Simulation summary

According to r2SCAN+D4, the Ba4SbBiO (100) surface (space group I4mm) (film thickness 7.8 Å) has a work function of 2.68 eV. At the DFT-HSE06 level, a nanosheet of titanium zirconium molybdenum selenide (Ti2ZrMoSe8) (space group C2/m) (2L) shows a work function of 5.69 eV.